Q: What does DFT (r2SCAN) give for CuAgRbCsTe$_{2}$ in P$\bar{6}$m2 (SL with (m, n) = (2, 2))?
A: The formation energy is -0.72 eV/atom.

Q: What does DFT (r2SCAN) give for Au4In4SnBi in P3m1 (1 + 1 superlattice)?
A: The formation energy is -0.05 eV/atom.

Q: What does WC give for FeCoYSi$_{2}$ in I$\bar{4}$m2 (remark: doubtful: it includes the strain energy of another functional's geometry)?
A: The formation energy is -0.82 eV/atom.

Q: What does DFT-PBEsol give for In$_{4}$AuAg in P4/mbm (SL with (m, n) = (2, 2))?
A: The formation energy is -0.13 eV/atom.

Task: estimate the DFT-PBEsol result for PtGe2 in Fm-3m.
Answer: formation energy -0.36 eV/atom

Q: What does rSCAN give for CaC2-type BaO$_{2}$ (remark: doubtful: it includes the strain energy of another functional's geometry)?
A: The formation energy is -2.04 eV/atom.
Experimentally, BaO2 (I4/mmm) has a formation enthalpy of -629.7 kJ/mol (298 K).

Q: What does PET-MAD-S 1.6 (machine-learned potential) give for Pt$_{3}$TaMg$_{2}$ in P4/mmm?
A: The formation energy is -0.83 eV/atom.

Q: What does hybrid DFT (HSE06) give for BiGaInCoLa in Pmmm (SL with (m, n) = (1, 1))?
A: The formation energy is -0.35 eV/atom.

Task: estimate the hybrid DFT (HSE06) result for WMoCa$_{2}$O$_{8}$ in P2/c (SL with (m, n) = (2, 2)).
Answer: formation energy -2.63 eV/atom

Task: estimate the DFT-PBEsol result for BaSrFe₂Co₂P₄ in C222 (periodic 2/2 multilayer).
Answer: formation energy -0.94 eV/atom

Task: estimate the SCAN+rVV10 result for NiPtAl4 in Pmmn (2 + 2 superlattice).
Answer: formation energy -0.83 eV/atom

Task: estimate the hybrid DFT (HSE06) result for Lu2TaNbO8 in P-1 (2 + 2 superlattice).
Answer: formation energy -3.31 eV/atom

Task: estimate the WC result for NiPt$_{2}$Ta in I4/mmm.
Answer: formation energy -0.66 eV/atom

Q: What does TPSS give for PtPdZrSiGe in C222 (SL with (m, n) = (1, 1)) (remark: doubtful: it includes the strain energy of another functional's geometry)?
A: The formation energy is -0.71 eV/atom.

Task: estimate the DFT (r2SCAN) result for Sr$_{2}$Sb$_{2}$O$_{4}$BrCl in Pm (SL with (m, n) = (1, 1)).
Answer: formation energy -2.28 eV/atom

Task: estimate the DFT (r2SCAN) result for BiAuSr$_{2}$ in Fm$\bar{3}$m.
Answer: formation energy -0.99 eV/atom

Task: estimate the DFT-PBEsol result for Zn$_{2}$Au$_{3}$Ta in P4/mmm.
Answer: formation energy -0.19 eV/atom

Q: What does TM give for Pd$_{3}$TaMg$_{2}$ in P4/mmm (remark: doubtful: it includes the strain energy of another functional's geometry)?
A: The formation energy is -0.49 eV/atom.

Task: estimate the DFT (LDA) result for Mg$_{4}$Ca$_{2}$Se$_{3}$S$_{3}$ in P2/m (SL with (m, n) = (1, 1)) (remark: doubtful: it includes the strain energy of another functional's geometry).
Answer: formation energy -1.75 eV/atom

Q: What does DFT (r2SCAN) give for RuGe in Pm$\bar{3}$m?
A: The formation energy is -0.22 eV/atom.

Q: What does DFT (r2SCAN) give for SnCuCo$_{2}$ in Amm2 (remark: doubtful: it includes the strain energy of another functional's geometry)?
A: The formation energy is 0.18 eV/atom.

Q: What does DFT (LDA) give for Ti$_{2}$CdSi in R$\bar{3}$m?
A: The formation energy is -0.14 eV/atom.

Q: What does DFT-PBEsol give for Pt$_{2}$Si in I4/mmm?
A: The formation energy is -0.75 eV/atom.
When Pt2Si (I4/mmm) is measured, the formation enthalpy is -213 kJ/mol (298 K).

Q: What does DFT (r2SCAN) give for MgMnW2O8 in P-1 (2 + 2 superlattice) (remark: not the ground state)?
A: The formation energy is -2.48 eV/atom.